Calculated properties

Q: What does DFT-r2SCAN give for the barium yttrium copper oxide Ba8Y4Cu12O25 (No. 47)?
A: The net moment is 0.0 μB/atom.

Q: What does DFT-r2SCAN give for Yb3Al2Si3O12 (Ia-3d)?
A: The net moment is 0.0 μB/atom.

Q: What does r²SCAN+rVV10 give for Br2 Cs1 Ge1 I4 Rb1 Sn1 (No. 4)?
A: The net moment is 0.0 μB/atom.

Q: What does DFT-r2SCAN give for As15 Hf4 Mg4 Sc8 Te1 (No. 99)?
A: The net moment is 0.0 μB/atom.

Task: estimate the DFT-r2SCAN result for intermetallic Pt2Al3 (No. 164).
Answer: net moment 0.0 μB/atom

Q: What does DFT-r2SCAN give for intermetallic LaAu7Zn5 (No. 44)?
A: The net moment is 0.0 μB/atom.

Q: What does r²SCAN+U give for Cr1 In1 O6 Te1 (No. 163)?
A: The net moment is 0.0 μB/atom.

Q: What does DFT-r2SCAN give for Fe2 Li2 Mg1 N10 Ti5 (No. 8)?
A: The net moment is 0.0 μB/atom.

Task: estimate the DFT-r2SCAN result for B1 O3 P1 Sr3 (No. 194).
Answer: net moment 0.0 μB/atom

Task: estimate the SCAN result for pyrochlore Bi2Rh2O7 (remark: the magnetic order is undecided).
Answer: net moment 0.0 μB/atom

Task: estimate the r²SCAN+rVV10 result for the indium aluminum nitride In3AlN4 (No. 121).
Answer: net moment 0.0 μB/atom

Task: estimate the DFT-r2SCAN result for Nd4 O5 Se1 (No. 164) (remark: 4f moments left out).
Answer: net moment 0.0 μB/atom

Task: estimate the DFT-r2SCAN result for C2 O4 Ti9 (No. 165).
Answer: net moment 0.0 μB/atom

Q: What does DFT-r2SCAN give for the rubidium indium tungsten oxide RbInW2O8 (No. 15)?
A: The net moment is 0.0 μB/atom.

Q: What does r²SCAN+rVV10 give for FeZrTe (F-43m)?
A: The net moment is 0.0 μB/atom.

Q: What does DFT-r2SCAN give for Nb2In4Ga (P4/mbm)?
A: The net moment is 0.0 μB/atom.

Q: What does DFT-r2SCAN give for strontium selenate (SrSeO4) (No. 14)?
A: The net moment is 0.0 μB/atom.

Task: estimate the r²SCAN+rVV10 result for the indium gallium aluminum arsenide InGa2AlAs4 (No. 31).
Answer: net moment 0.0 μB/atom

Q: What does r²SCAN+U give for Hg2Ni3O8 (C2/m)?
A: The net moment is 0.0 μB/atom.

Q: What does r²SCAN+rVV10 give for Cd1 N14 P8 (No. 64)?
A: The net moment is 0.0 μB/atom.

Task: estimate the DFT-r2SCAN result for K1 N3 O2 Zr4 (No. 166).
Answer: net moment 0.0 μB/atom

Task: estimate the r²SCAN+U result for the lutetium copper oxide LuCuO3 (No. 62).
Answer: net moment 0.0 μB/atom

Task: estimate the DFT-r2SCAN result for the iron aluminum boride Fe5Al3B2 (No. 127).
Answer: net moment 0.0 μB/atom

Task: estimate the DFT-r2SCAN result for F48 Mg8 Po1 Si7 (No. 148).
Answer: net moment 0.0 μB/atom

Task: estimate the DFT-r2SCAN result for intermetallic SrBi3 (No. 221).
Answer: net moment 0.0 μB/atom

Q: What does DFT-r2SCAN give for B3 O6 Sb1 (No. 198)?
A: The net moment is 0.0 μB/atom.

Q: What does r²SCAN+U give for B2 Fe5 O12 Rh1 (No. 11)?
A: The net moment is 0.0 μB/atom.

Q: What does r²SCAN+D4 give for S8 Se8 Ti1 W7 (No. 156)?
A: The net moment is 0.0 μB/atom.

Q: What does DFT-r2SCAN give for gamma-Ni31Si12?
A: The net moment is 0.0 μB/atom.

Q: What does DFT-r2SCAN give for MgNiGa2(BO3)4 (P-1)?
A: The net moment is 0.0 μB/atom.

Q: What does r²SCANh give for rock salt cadmium sulfide?
A: The net moment is 0.0 μB/atom.

Q: What does DFT-HSE06 give for Sr2ScNbO6 (P21/c)?
A: The net moment is 0.0 μB/atom.